trigonal GaPO₄(101̄0)/hexagonal BaNiO₃(101̄0) interface
functional: r²SCAN+rVV10
ideal work of separation: 0.96 J/m²
shortest interatomic distance across the interface: 1.83 Å
potential step due to the interface dipole: 5.11 eV

InSe(0001) [P6$_{3}$/mmc]/SrZn$_{2}$P$_{2}$(0001)
functional: r²SCAN+rVV10
ideal work of separation: 0.47 J/m²
shortest interatomic distance across the interface: 2.72 Å
potential step due to the interface dipole: -0.57 eV

Bi(0001) on PbF2(111) (fluorite structure)
functional: r²SCAN+rVV10
remark: this method failed a lab check: a work of adhesion's change between two substrates
ideal work of separation: 0.27 J/m²
work of adhesion (limited to the metal's work of cohesion): 0.27 J/m²
Young contact angle θ$_{Y}$: 97 degrees

BeTe(111)B/Cu$_{2}$HgSiSe$_{4}$(010)
functional: r²SCAN+rVV10
ideal work of separation: 0.66 J/m²
shortest interatomic distance across the interface: 2.15 Å
potential step due to the interface dipole: -0.11 eV

F-43m BP(110) on F-43m GaAs(110)
functional: r²SCAN+rVV10
ideal work of separation: 1.55 J/m²
shortest interatomic distance across the interface: 2.06 Å
potential step due to the interface dipole: 0.93 eV

β-MoTe$_{2}$(001)/CsH(110)
functional: r²SCAN+rVV10
remark: this method failed a lab check: work of separation
ideal work of separation: 0.30 J/m²

SrAg$_{5}$(10-10)/CuCrO$_{2}$(1-102)
functional: r²SCAN+rVV10
remark: this method failed a lab check: work of separation
ideal work of separation: 1.57 J/m²

β-MoTe$_{2}$(001)/Ni$_{3}$B(001)
functional: r²SCAN+rVV10
ideal work of separation: 1.43 J/m²
shortest interatomic distance across the interface: 2.41 Å
contact potential difference V$_{CPD}$: -0.42 eV

R-3m Sr3P2O8(0001) on Fd-3m Si(100)
functional: r²SCAN+rVV10
ideal work of separation: 0.59 J/m²
shortest interatomic distance across the interface: 1.75 Å
potential step due to the interface dipole: -3.04 eV

hexagonal BN(0001)/RuAl$_{2}$(111)
functional: r²SCAN+rVV10
ideal work of separation: 0.36 J/m²
shortest interatomic distance across the interface: 2.97 Å
potential step due to the interface dipole: -0.92 eV

interface between CuAu(101) and LaInO$_{3}$(100)
functional: r²SCAN+rVV10
remark: this method failed a lab check: a work of adhesion's change between two substrates
ideal work of separation: 1.19 J/m²
work of adhesion (limited to the metal's work of cohesion): 1.19 J/m²
Young contact angle θ$_{Y}$: 99 degrees

Mo$_{2}$GaC(0001)/ZrSiSe(001)
functional: r²SCAN+rVV10
ideal work of separation: 2.33 J/m²
shortest interatomic distance across the interface: 2.56 Å
contact potential difference V$_{CPD}$: -0.10 eV